Calculated properties

amorphous HfO2 with 6.7 OH per nm², reaction [C6H13S]* + HfCp(NMe2)3 → NMe2* + [C6H13S]Hf(C5H5)(NMe2)2 (HfCp(NMe2)3 = (cyclopentadienyl)tris(dimethylamido)hafnium) at a full inhibitor layer of hexanethiol (bound by HexSH + OH* → C6H13S* + H2O; 4.2 per nm²), less one molecule per cell,, 1.19 nm² cell, gas at 10 Pa
functional: transition-state theory on r2SCAN+rVV10
remark: not checked against measurements; from a constrained structure, not a true saddle; one patch of a glass that a learned potential made; with estimated vibrations
Arrhenius parameter E_a for the rate constant from the adsorbed state at 250 °C: 1.57 eV
log10 of the first-order pre-exponential factor for reaction of the adsorbed species in s⁻¹ at 250 °C: 8.1
log10 k_fwd (k_fwd in s⁻¹, adsorbed reactant) at 250 °C: -7.1
log10 of the backward rate constant (s⁻¹) at 250 °C: -2.1
log10 of the reaction probability at 250 °C: -18.6